{"formula": "In4HgAs4Se", "sg": "R3m, no. 160", "case": "substitutional Mn on the In site, 3a site, fractional coordinates 0, 0, 0.6, growth limit where the defect forms most readily", "xc": "r2SCAN+rVV10 with HSE06 band edges", "ΔE_f(q = 0) with the Fermi energy at the VBM [eV]": 1.25, "ΔE_f(q = -1) with the Fermi energy at the VBM [eV]": 1.33}
{"formula": "V-W-Cr compound VWCr14", "sg": "Cmmm, no. 65", "xc": "r2SCAN+SOC", "μ_orb of W (spins ∥ c) [μ_B]": -0.027, "m_orb(W) for M ∥ a [μ_B]": -0.029}
{"formula": "cesium mercury aluminum sulfide CsHg2AlS4", "sg": "I222, no. 23", "xc": "r2SCAN+rVV10", "V_zz at the Hg nucleus [×10²¹ V/m²]": -68.7, "quadrupole asymmetry parameter for mercury": 0.05}
{"formula": "TlAuAg2Mg2Sc2", "sg": "P-4m2, no. 115", "case": "Mössbauer signal from 197Au nuclei", "xc": "r²SCAN", "quadrupole splitting (QS) at the Au site [mm/s]": -0.09, "V_zz at the Au nucleus [×10²¹ V/m²]": -0.81, "quadrupole asymmetry parameter for gold": 0.00}
{"formula": "Cr-Co-Pt compound Cr2CoPt9", "sg": "P4/mmm, no. 123", "xc": "r2SCAN+SOC", "μ_orb of Co (spins ∥ c) [μ_B]": 0.073, "m_orb(Cr) for M ∥ a [μ_B]": 0.086, "m_orb(Co) for M ∥ a [μ_B]": 0.065}
{"formula": "F-43m SiGe(110) on I-42d MgGeP2(110)", "xc": "r2SCAN+rVV10", "interfacial dipole shift [eV]": 0.48}
{"formula": "Sc-Fe-Ga compound ScFeGa2", "sg": "Cmcm, no. 63", "xc": "r2SCAN+SOC", "μ_orb of Sc (spins ∥ c) [μ_B]": -0.006, "orbital magnetic moment of scandium with spins along the b axis [μ_B]": -0.007, "orbital magnetic moment of iron with spins along the b axis [μ_B]": 0.064}
{"formula": "CuInSiS4", "sg": "I-4", "xc": "r²SCAN", "m* (hole polaron) [m0]": 2.1}
{"formula": "Rh-Pt compound Rh2Pt5", "sg": "C2/m, no. 12", "xc": "r²SCAN", "quadrupole asymmetry parameter for rhodium": 0.70}
{"formula": "LaMnRuSi2", "sg": "I-4m2", "xc": "r2SCAN+SOC", "μ_orb of La (spins ∥ c) [μ_B]": 0.006, "μ_orb of Mn (spins ∥ c) [μ_B]": 0.022, "μ_orb of Ru (spins ∥ c) [μ_B]": 0.032, "m_orb(Mn) for M ∥ a [μ_B]": 0.025, "m_orb(Ru) for M ∥ a [μ_B]": 0.011}
{"formula": "Y-Ni-Rh compound Y2NiRh3", "sg": "P6_3/mmc, no. 194", "xc": "r2SCAN+SOC", "MAE density [MJ/m³]": -0.39, "magneto-crystalline anisotropy energy E_MCA [meV per magnetic atom]": -0.25}
{"formula": "Ca3Ti2O7", "sg": "Cmc21", "case": "holes", "xc": "HSE06+SOC", "remark": "The holes are so heavy that they may hop rather than move in bands, which the calculation assumes", "peak thermoelectric power factor per relaxation time at 600 K [×10¹⁰ W/(m K² s)]": 19, "peak thermoelectric power factor per relaxation time at 900 K [×10¹⁰ W/(m K² s)]": 20}
{"formula": "magnesium scandium vanadium sulfide Mg2Sc3VS8", "sg": "R-3m, no. 166", "xc": "r2SCAN+SOC", "MAE density [MJ/m³]": 0.0025}
{"formula": "chromium titanium selenide CrTiSe4", "sg": "P2/m, no. 10", "xc": "r2SCAN+SOC", "MAE density [MJ/m³]": 0.0083, "magneto-crystalline anisotropy energy E_MCA [meV per magnetic atom]": 0.0066}
{"formula": "Nb-V-Ir compound Nb2VIr", "sg": "P4_2/mmc, no. 131", "case": "Mössbauer signal from 193Ir nuclei", "xc": "r²SCAN", "quadrupole splitting (QS) at the Ir site [mm/s]": -0.57, "V_zz at the Ir nucleus [×10²¹ V/m²]": -3.65, "quadrupole asymmetry parameter for iridium": 0.21}
{"formula": "film of a-Nb2O5 on ML WS2", "xc": "r²SCAN", "remark": "a learned potential made the glass; this method failed its lab check", "density of the insulating layer [g/cm3]": 3.874, "electronic dielectric constant of the gate insulator": 4.144}